{"formula": "bare W(110)", "case": "band of the wag of CH2 bonded to C and Ru (2 modes per cell) at the reacting site after the step Ru(dmbd)(CO)3 → Ru(dmbd)(CO)2* + CO* (dmbd = 2,3-dimethylbutadiene), 1.1 nm² cell", "xc": "r2SCAN+rVV10", "remark": "such values missed their lab check in r2SCAN+rVV10; the product may have lower forms", "intensity-weighted band centre (harmonic) [1/cm]": 925, "harmonic wavenumber after deuteration (H → D) [1/cm]": 717}
{"formula": "zinc-blende ZnSe", "sg": "F-43m", "case": "Al on Zn's site next to In on Zn's site, charge 0, Cs symmetry, local vibrational mode: the 2nd highest of 3", "xc": "r2SCAN", "wave number within the harmonic approximation [1/cm]": 326, "harmonic frequency calculated in the 64-atom host supercell with one k-point [1/cm]": 330}
{"formula": "GaSb (gallium antimonide)", "case": "Be_{Ga}-Ga_{Sb} associate, charge -1, C3v symmetry, further mode above the host's phonon bands: the highest of 2, largest on a Ga with 3 Ga as neighbours", "xc": "r2SCAN", "wave number within the harmonic approximation [1/cm]": 269}
{"formula": "Ir(111) (clean)", "case": "band of the C-H stretch of CH bonded to two C, Ir and Pt (2 modes per cell) at the reacting site after the step Pt(MeCp)Me3 → C9H15Pt* + H* (Pt(MeCp)Me3 dissociates at a C-H bond of the ring's methyl), 1.0 nm² supercell", "xc": "rev-vdW-DF2", "remark": "such values missed their lab check in r2SCAN+rVV10; the product may have lower forms", "intensity-weighted band centre (harmonic) [1/cm]": 3080}